DFT results

When the band of the rock of CH3 bonded to O (6 modes per cell) at the reacting site after the step Hf-O-H* + Ti(OMe)4 → Hf-O-Ti(OMe)3* + MeOH (earlier: HfCl4 binds at O-H and loses Cl as HCl, then H2O replaces the grafted group's Cl with OH, releasing HCl (three times)) on hydroxylated α-cristobalite SiO₂(101) (single silanols, 4.9 OH/nm²) (1.6 nm² supercell) is calculated with rev-vdW-DF2 (remark: not checked against measurements; the product may have lower forms), the infrared intensity (per cell, field normal to the surface) is 62 km/mol.